Computed values

ωB97X-D3(BJ) predicts that gaseous Ni(MeCp)(OH)⁻ (doublet, anion of: hydroxo(methylcyclopentadienyl)nickel) has a shortest center-to-ligand Ni-C distance of 2.057 Å, a largest Ni–C separation between centre and ligand of 2.690 Å, a distance between Ni and O of 1.850 Å and a MeCp-Ni-O angle of 160 degrees. ωB97X-D3(BJ) gives gaseous Ni(CO)3(OH2)⁻ (doublet, in loosely held pieces, anion of: aquatricarbonylnickel) a shortest Ni–C distance of 1.768 Å. ωB97X-D3(BJ) gives gaseous Ni(CO)2(NH3)⁺ (doublet, cation of: amminedicarbonylnickel) a shortest center-to-ligand Ni-C distance of 1.917 Å, a largest Ni–C separation between centre and ligand of 1.939 Å, a distance between Ni and N of 2.017 Å, an angle C-Ni-C of 101 °, a smallest angle between Ni–C and Ni–N bonds at the same Ni atom of 108 ° and a maximum C-Ni-N angle of 151 °.